{"compound": "ScHfIrCo", "space_group": "F-43m", "system": "+2% (110) biaxial strain, out-of-plane dimension fixed", "method": "vdW-DF", "net magnetization [μ_B/atom]": 0.22}
{"compound": "Sc2Ni9Ga", "space_group": "P4/mmm", "method": "DFT-LDA", "net magnetization [μ_B/atom]": 0.10}
{"compound": "K2NaUF6", "space_group": "Fm-3m", "method": "GGA-PBEsol", "net magnetization [μ_B/atom]": 0.28}
{"compound": "UGa", "space_group": "Cmmm", "system": "input structure: Cmmm, No. 65", "method": "GGA-PBEsol", "remark": "doubtful", "net magnetization [μ_B/atom]": 0.05}
{"compound": "BeMnS2", "space_group": "I-42d", "method": "PBEsol+U+SOC", "net magnetization [μ_B/atom]": 0.00}
{"compound": "BaSrZrMnO6", "space_group": "F-43m", "system": "↑↑ spin arrangement", "method": "HISS", "net magnetization [μ_B/atom]": 0.30}
{"compound": "V2InO6", "space_group": "C2/m", "method": "WC", "net magnetization [μ_B/atom]": 0.11}
{"compound": "Fe4O5", "space_group": "Cmcm", "method": "HSE", "remark": "not the ground state", "net magnetization [μ_B/atom]": 2.00}
{"compound": "L10 NiPt", "method": "v2-sregTM", "net magnetization [μ_B/atom]": 0.54, "observed": "NiPt (disordered, Fm-3m): saturation moment per atom 0.25 μB (disordered, vibrating sample magnetometer)"}
{"compound": "LaRuSbO6", "space_group": "P312", "method": "PBEsol+SOC", "net magnetization [μ_B/atom]": 0.22}
{"compound": "paramontroseite vanadium(IV) oxide", "system": "ε_[001] = -1%, uniaxial", "method": "GGA-PBEsol", "net magnetization [μ_B/atom]": 0.33}
{"compound": "CoPtPd2", "space_group": "I-4m2", "method": "GGA-PBEsol", "net magnetization [μ_B/atom]": 0.72}
{"compound": "HoTeH", "space_group": "P-6m2", "method": "GGA-PBEsol", "remark": "not the ground state", "net magnetization [μ_B/atom]": 1.30}
{"compound": "NbMoRuCo", "space_group": "F-43m", "method": "AM05", "net magnetization [μ_B/atom]": 0.16}
{"compound": "Cs2MoF6", "space_group": "P-3m1", "method": "HSE", "net magnetization [μ_B/atom]": 0.22}
{"compound": "Fe3CoPdMn", "space_group": "P3m1", "method": "HSE", "net magnetization [μ_B/atom]": 2.44}
{"compound": "FeCo5Ge2", "space_group": "I4/mmm", "method": "WC", "net magnetization [μ_B/atom]": 1.06}
{"compound": "V3S2Te4", "space_group": "P3m1", "system": "ferromagnetic (11-20) planes stacked antiferromagnetically", "method": "r2SCAN+rVV10", "net magnetization [μ_B/atom]": 0.00}
{"compound": "HfMn2Hg3", "space_group": "P4/mmm", "method": "HSE", "net magnetization [μ_B/atom]": 0.00}
{"compound": "MgCoIrSn", "space_group": "F-43m", "system": "(110)-plane biaxial strain: +1.5%", "method": "vdW-DF-cx", "net magnetization [μ_B/atom]": 0.07}
{"compound": "Ti2Cu3", "space_group": "P4/nmm", "system": "sheared by +3.38% between the [100] and [001] axes", "method": "r²SCAN", "net magnetization [μ_B/atom]": 0.08}
{"compound": "FeCo2Pt4Ni", "space_group": "P2/m", "system": "-1% biaxial strain in the (100) plane", "method": "r²SCAN", "net magnetization [μ_B/atom]": 1.20}
{"compound": "UHf2O6", "space_group": "C2/m", "method": "PBEsol+U", "net magnetization [μ_B/atom]": 0.22}
{"compound": "MgMnRh2", "space_group": "Fm-3m", "method": "HSE12", "remark": "not the ground state", "net magnetization [μ_B/atom]": 1.18}
{"compound": "Ba3SrFe2Se9", "space_group": "P3m1", "system": "at p = 3 GPa", "method": "HSE12s", "remark": "not the ground state", "net magnetization [μ_B/atom]": 0.01}
{"compound": "CsK2Cr3Te6", "space_group": "C2/m", "system": "ferromagnetic (100) planes stacked antiferromagnetically", "method": "optPBE-vdW", "net magnetization [μ_B/atom]": 0.00}
{"compound": "NaFeH3", "space_group": "P63/mmc", "system": "up-up-down-down antiferromagnetic order", "method": "MGGAC", "net magnetization [μ_B/atom]": 0.00}
{"compound": "Mn3FeCo2Ni6", "space_group": "Pmm2", "system": "fixed Mn3FePt2Ni6 cell", "method": "r²SCAN", "net magnetization [μ_B/atom]": 1.87}
{"compound": "InFeIr2", "space_group": "P4/mmm", "system": "ordered, space group P4/mmm, 33% unlike pairs", "method": "r2SCAN-L", "net magnetization [μ_B/atom]": 0.93}
{"compound": "MnPdSeS3", "space_group": "Cm", "system": "ε_[010] = +1.6%, uniaxial", "method": "DFT-LDA", "net magnetization [μ_B/atom]": 0.45}
{"compound": "Rh2CoBi", "space_group": "I4/mmm", "system": "spins parallel", "method": "SCAN+rVV10", "net magnetization [μ_B/atom]": 0.56}
{"compound": "K4NiO4", "space_group": "C2/m", "system": "ferromagnetic (001) planes stacked antiferromagnetically", "method": "HSE", "net magnetization [μ_B/atom]": 0.00}